Computed values

We ran transition-state theory on optB88-vdW//r2SCAN+rVV10 on the reaction Hf(NMe2)4 → C8H23HfN4* + H* (by C-H scission; Hf(NMe2)4 = tetrakis(dimethylamido)hafnium) at a full inhibitor layer of trimethoxy(propyl)silane (bound by Si(nPr)(OMe)3 → SiC6H15O3* + ½ H2; 1.9 per nm²), less one molecule per cell, on bare Ru(0001) (1.57 nm² cell, gas at 10 Pa) (remark: not checked against measurements; an unconfirmed saddle; with estimated vibrations) and found that its Arrhenius activation energy of the reaction from the adsorbed state (250 °C) is 0.32 eV, its log10 of the rate constant of the reaction from the adsorbed state in s⁻¹ (250 °C) is 10.0, its log10 of the reverse rate constant in s⁻¹ (250 °C) is 5.5 and its log10 of the reaction probability per collision (250 °C) is 0.0.
We ran transition-state theory on ωB97M-V//r2SCAN+rVV10 on the reaction [C4H9O3P]H* + HfI4 → [C4H9O3P]HfI3* + HI at a full inhibitor layer of butylphosphonic acid (bound by BuPO3H2 + OH* → PC4H10O3* + H2O; 3.3 per nm²), less one molecule per cell, on amorphous HfO$_{2}$ surface with an OH density of 6.7 nm⁻² (at a gas pressure of 10 Pa, in a 1.19 nm² simulation cell) (remark: not checked against measurements; one patch of a glass that a learned potential made; with estimated vibrations) and found that its Arrhenius activation energy of the reaction from the adsorbed state (250 °C) is 0.97 eV, its log10 of the rate constant of the reaction from the adsorbed state in s⁻¹ (250 °C) is 3.7, its log10 of the reverse rate constant in s⁻¹ (250 °C) is -0.1, its Arrhenius activation energy of desorption of the gaseous product (250 °C) is 0.57 eV, its log10 of the rate constant of desorption of the gaseous product in s⁻¹ (250 °C) is 9.2 and its log10 of the reaction probability per collision (250 °C) is 0.0.
We ran transition-state theory on rev-vdW-DF2//r2SCAN+rVV10 on the reaction O-H* + MoO2Cl2 → O-MoO2Cl* + HCl at a full inhibitor layer of bis(dimethylamino)dimethylsilane (bound by SiMe2(NMe2)2 + H* → SiC4H12N* + C2H7N; 2.0 per nm²), less one molecule per cell, on β-Si$_{3}$N$_{4}$(0001) surface terminated with 6.0 OH nm⁻² and 6.0 NH nm⁻² (at a gas pressure of 10 Pa, in a 1.50 nm² simulation cell) (remark: not checked against measurements; the slab has a lower form; with estimated vibrations) and found that its Arrhenius activation energy of the reaction from the adsorbed state (400 °C) is 1.02 eV, its log10 of the rate constant of the reaction from the adsorbed state in s⁻¹ (400 °C) is 5.6, its log10 of the reverse rate constant in s⁻¹ (400 °C) is 7.3, its Arrhenius activation energy of desorption of the gaseous product (400 °C) is 0.47 eV, its log10 of the rate constant of desorption of the gaseous product in s⁻¹ (400 °C) is 11.3 and its log10 of the reaction probability per collision (400 °C) is -5.9.
When the reaction O-H* + Hf(OiPr)4 → O-Hf(OiPr)3* + iPrOH (Hf(OiPr)4 = tetraisopropoxohafnium) on methylated amorphous SiO$_{2}$ with 2.8 Si-CH$_{3}$/nm² and 1.4 OH/nm² (model of SiOCH) (at a gas pressure of 10 Pa, in a 1.45 nm² simulation cell) is calculated with transition-state theory on HSE06-D3(BJ)//r2SCAN+rVV10 (remark: r2SCAN+rVV10 missed its lab check on sticking probabilities; one patch of a glass that a learned potential made; the slab may have a lower form), the Arrhenius activation energy of the reaction from the adsorbed state (250 °C) is 0.12 eV, the log10 of the rate constant of the reaction from the adsorbed state in s⁻¹ (250 °C) is 11.9, the log10 of the reverse rate constant in s⁻¹ (250 °C) is 7.0 and the log10 of the reaction probability per collision (250 °C) is 0.0.
When the reaction Ru(EtCp)(dmpd) → Ru(dmpd)* + EtCp* (Ru(EtCp)(dmpd) = (2,4-dimethylpentadienyl)(ethylcyclopentadienyl)ruthenium) at a full inhibitor layer of ethanol (bound by EtOH → C2H5O* + ½ H2; 6.7 per nm²), less one molecule per cell, on TiN(100) (clean surface) (at a gas pressure of 10 Pa, in a 1.78 nm² simulation cell) is calculated with transition-state theory on r2SCAN+rVV10 (remark: not checked against measurements; a surface atom is drawn up, over an unknown barrier; from a constrained structure, not a true saddle; its electronic state is in doubt; with estimated vibrations), the Arrhenius activation energy of the reaction from the adsorbed state (250 °C) is 4.09 eV, the log10 of the prefactor of the reaction from the adsorbed state in s⁻¹ (250 °C) is 13.9, the log10 of the rate constant of the reaction from the adsorbed state in s⁻¹ (250 °C) is -25.6 and the log10 of the reaction probability per collision (250 °C) is -38.7.
When the reaction Hf(MeCp)2Me(OMe) → C14H19HfO* + H* (by C-H scission; Hf(MeCp)2Me(OMe) = methoxo(methyl)bis(methylcyclopentadienyl)hafnium) at a full inhibitor layer of pyridine (bound by pyridine → C5H4N* + ½ H2; 4.7 per nm²), less one molecule per cell, on clean W(110) surface (at a gas pressure of 10 Pa, in a 1.48 nm² simulation cell) is calculated with transition-state theory on rev-vdW-DF2//r2SCAN+rVV10 (remark: not checked against measurements; the reference layer relaxed to a lower form; with estimated vibrations), the Arrhenius activation energy of the reaction from the adsorbed state (250 °C) is 1.34 eV, the log10 of the rate constant of the reaction from the adsorbed state in s⁻¹ (250 °C) is -2.2 and the log10 of the reaction probability per collision (250 °C) is -13.7.
When the reaction MoO2Cl2 → MoO2Cl* + Cl* at a full inhibitor layer of aniline (bound by aniline → C6H6N* + ½ H2; 2.6 per nm²), less one molecule per cell, on clean Mo(110) surface (at a gas pressure of 10 Pa, in a 1.54 nm² simulation cell) is calculated with transition-state theory on optB88-vdW//r2SCAN+rVV10 (remark: not checked against measurements; with estimated vibrations), the Arrhenius activation energy of the reaction from the adsorbed state (400 °C) is 0.20 eV, the log10 of the rate constant of the reaction from the adsorbed state in s⁻¹ (400 °C) is 11.7, the log10 of the reverse rate constant in s⁻¹ (400 °C) is 12.7 and the log10 of the forward rate per site in s⁻¹, ignoring the reverse reaction (400 °C) is 4.2.
We ran transition-state theory on r2SCAN+rVV10 on the reaction MoCl5 → MoCl4* + Cl* at a full inhibitor layer of benzotriazole (bound by benzotriazole + OH* → C6H4N3* + H2O; 3.6 per nm²), less one molecule per cell, on amorphous Al$_{2}$O$_{3}$ surface with an OH density of 7.2 nm⁻² (at a gas pressure of 10 Pa, in a 1.11 nm² simulation cell) (remark: not checked against measurements; an unconfirmed saddle; one patch of a glass that a learned potential made; the slab has a lower form; with estimated vibrations) and found that its Arrhenius activation energy of the reaction from the adsorbed state (400 °C) is 1.09 eV, its log10 of the prefactor of the reaction from the adsorbed state in s⁻¹ (400 °C) is 13.2, its log10 of the rate constant of the reaction from the adsorbed state in s⁻¹ (400 °C) is 5.0 and its log10 of the forward rate per site in s⁻¹, ignoring the reverse reaction (400 °C) is 1.5.